{"formula": "amorphous 74.3SnO2-9.3In2O3-16.4WO3 (mol%)", "xc": "r2SCAN+rVV10", "remark": "a learned potential made the glass", "density [g/cm³]": 6.689, "Young's modulus [GPa]": 113.229, "mean coordination of the cations": 5.768, "mean bond length [Å]": 2.050, "formation energy [eV/atom]": -1.833}
{"formula": "amorphous Ag19Se81", "xc": "r2SCAN+rVV10", "remark": "a learned potential made the glass", "density [g/cm³]": 5.34}